Calculations on Si: the Si(001) surface with 1 Al and 3 N added, structure dd8186 with r2SCAN meta-GGA yield an energy relative to the starting structure of -1.26 eV.